Calculated properties

Fr2AgIrF6 [Fm-3m]
functional: r²SCAN
minimum iridium–fluorine bond distance d_min: 2.03 Å
minimum silver–fluorine bond distance d_min: 2.46 Å
minimum francium–fluorine bond distance d_min: 3.19 Å

tetragonal SrAg2Sn2 [I4/mmm]
functional: r²SCAN
first-neighbor distance r(Ag–Ag): 2.70 Å
minimum silver–tin bond distance d_min: 2.85 Å
minimum strontium–silver bond distance d_min: 3.54 Å

Sr3Au4Al4 [Immm]
functional: r²SCAN
minimum gold–aluminum bond distance d_min: 2.68 Å
minimum strontium–gold bond distance d_min: 3.08 Å

monoclinic DyBr3 [C2/m]
functional: r²SCAN+rVV10
minimum dysprosium–bromine bond distance d_min: 2.79 Å

monoclinic Na2Mn2Si2O7 [P2_1/c]
functional: r²SCAN+U
minimum silicon–oxygen bond distance d_min: 1.61 Å
minimum manganese–oxygen bond distance d_min: 2.02 Å
minimum sodium–oxygen bond distance d_min: 2.28 Å

monoclinic Cu8Zn2Si [C2/m]
functional: r²SCAN
minimum copper–silicon bond distance d_min: 2.47 Å
minimum copper–zinc bond distance d_min: 2.50 Å
first-neighbor distance r(Cu–Cu): 2.51 Å

tetragonal La2Pd3AgZn4 [P-4m2]
functional: r²SCAN
minimum palladium–zinc bond distance d_min: 2.53 Å
minimum silver–zinc bond distance d_min: 2.57 Å
minimum lanthanum–palladium bond distance d_min: 3.26 Å

trigonal RbBiZnF6 [P-31c]
functional: r²SCAN
minimum zinc–fluorine bond distance d_min: 2.04 Å
minimum bismuth–fluorine bond distance d_min: 2.27 Å
minimum rubidium–fluorine bond distance d_min: 2.84 Å

tetragonal LiCmSe2 [I4_1/amd]
functional: r²SCAN
Cm–Se nearest-neighbor distance: 2.89 Å
minimum lithium–selenium bond distance d_min: 2.89 Å

tetragonal Cu3MnSe4 [I-42m]
functional: r²SCAN
minimum copper–selenium bond distance d_min: 2.38 Å
minimum manganese–selenium bond distance d_min: 2.42 Å

orthorhombic La3Co3Cu [Cmcm]
functional: r²SCAN
first-neighbor distance r(Co–Co): 2.34 Å
minimum cobalt–copper bond distance d_min: 2.54 Å
minimum lanthanum–cobalt bond distance d_min: 2.95 Å

orthorhombic ScTi2Ru [Immm]
functional: r²SCAN
minimum titanium–ruthenium bond distance d_min: 2.56 Å
minimum scandium–ruthenium bond distance d_min: 2.81 Å

triclinic Ni2Mn3Nb(PO4)6 [P1]
functional: r²SCAN+U
minimum phosphorus–oxygen bond distance d_min: 1.49 Å
minimum manganese–oxygen bond distance d_min: 1.85 Å
minimum niobium–oxygen bond distance d_min: 1.89 Å
minimum nickel–oxygen bond distance d_min: 2.05 Å

Ta4VMo5 [P4/mmm]
functional: r²SCAN
minimum vanadium–molybdenum bond distance d_min: 2.70 Å
minimum tantalum–molybdenum bond distance d_min: 2.77 Å

orthorhombic Pb2PdUS5 [Cmc2_1]
functional: r²SCAN
minimum palladium–sulfur bond distance d_min: 2.35 Å
minimum uranium–sulfur bond distance d_min: 2.64 Å
minimum lead–sulfur bond distance d_min: 2.78 Å

Sr2Ag4Zn [P21/m]
functional: r²SCAN
minimum silver–zinc bond distance d_min: 2.64 Å
minimum strontium–silver bond distance d_min: 3.15 Å

rhombohedral ordered YTe0.75Se0.25 [R-3m]
functional: r²SCAN+rVV10
minimum yttrium–selenium bond distance d_min: 2.86 Å
minimum yttrium–tellurium bond distance d_min: 3.01 Å

orthorhombic La3Ni4As4 [Immm]
functional: r²SCAN
minimum nickel–arsenic bond distance d_min: 2.30 Å
minimum lanthanum–nickel bond distance d_min: 3.10 Å

monoclinic Ru2O5 [C2/m]
functional: r²SCAN
minimum ruthenium–oxygen bond distance d_min: 1.84 Å

monoclinic Hf2Ti3Ni2 [C2/m]
functional: r²SCAN
minimum titanium–nickel bond distance d_min: 2.33 Å
minimum hafnium–nickel bond distance d_min: 2.66 Å

monoclinic NaSm(SeO3)(SeO4) [P2_1/c]
functional: r²SCAN
minimum selenium–oxygen bond distance d_min: 1.63 Å
minimum sodium–oxygen bond distance d_min: 2.34 Å
minimum samarium–oxygen bond distance d_min: 2.40 Å

tetragonal Ti2CoNiPt2Al2 [P-4m2]
functional: r²SCAN
minimum titanium–nickel bond distance d_min: 2.62 Å
minimum titanium–platinum bond distance d_min: 2.62 Å
minimum cobalt–aluminum bond distance d_min: 2.63 Å
minimum platinum–aluminum bond distance d_min: 2.63 Å

NiPt3B [C2/m]
functional: r²SCAN
minimum nickel–boron bond distance d_min: 2.01 Å
minimum platinum–boron bond distance d_min: 2.17 Å

rhombohedral YSc3Al8 [R3m]
functional: r²SCAN
first-neighbor distance r(Al–Al): 2.67 Å
minimum scandium–aluminum bond distance d_min: 3.11 Å
minimum yttrium–aluminum bond distance d_min: 3.17 Å